Simulation summary

The point defect Au(i) in InP (net charge +1 e) was studied in HSE06 (remark: rough, as an atom is too loosely held to be harmonic), where its stretching force constant between Au and P (the 3 nearest P) equals 3.4 eV/Å² and its stretching force constant between Au and In (the 3 nearest In) equals 3.8 eV/Å².